Ag3AuBa4Sb4 in C2 by r2SCAN meta-GGA => mean distance from Ag to its 3 nearest neighbours 2.776 Å, mean distance from Au to its 3 nearest neighbours 2.768 Å
Ba2Y2Zn3Ag5 in P1 by r2SCAN meta-GGA => mean distance from Ag to its 3 nearest neighbours 2.747 Å